First-principles data

According to r2SCAN+rVV10, the reaction Ru(acac)2(CO)2 → C12H13O6Ru* + H* (by C-H scission; Ru(acac)2(CO)2 = bis(acetylacetonato)dicarbonylruthenium) on Ru (0001), bare (1.57 nm² of surface per supercell) has a dTS(C–H) of the bond cleaved in the reaction of 1.40 Å, a TS imaginary frequency (lower bound) of 737 1/cm and a zero-point energy correction to the transition-state energy relative to the separated reactants of -0.23 eV.